Computed values

We ran LDA on r2SCAN geometries on shear displacement of 1/2[11̄0] across the (111) slip plane in scandium trialuminide (space group Pm3̄m, No. 221) (cut at d = 2.38 Å, in-plane biaxial strain ε_∥ = −2% (tension positive)) (remark: not checked against measurements) and found that its unstable stacking fault energy (relaxed only along the normal) is 1036 mJ/m² and its fault energy after the whole slip (relaxed only along the normal) is 617 mJ/m².
When an In atom (bonded to 6 O at 2.07 to 2.65 Å) in amorphous indium gallium oxide with an atomic In:Ga ratio of 3:1 (quenched structure 1, no defects) is calculated with r2SCAN with semicore states (remark: such values missed their lab check, which had only other elements; a learned potential made the glass), the quadrupole coupling C_Q of ¹¹⁵In is -240 MHz.